Calculated properties

The A step (close-packed, with a square microfacet) on the (111) surface of CoSi2 (fluorite structure, unreconstructed, terrace ending in a whole Si-Co-Si layer, one layer high, from the vicinal (113) surface with terraces 5.4 Å wide, second lowest-energy edge termination in PBEsol at midway chemical potentials, whose least coordinated atom is Si with 5 neighbours, stoichiometric) was studied in r2SCAN+rVV10 on rescaled PBEsol geometries (remark: this method missed its lab check), where its formation energy per step-edge period equals 1235 meV and its step formation energy β per unit length equals 329.0 meV/Å.